BaCaMoWO8 (I-4) was studied in PBE (remark: doubtful: it includes the strain energy of another functional's geometry), where its excess enthalpy over a mechanical mixture of I4̄ BaCaW₂O₈ and I4̄ BaCaMo₂O₈ equals -0.389 meV/atom.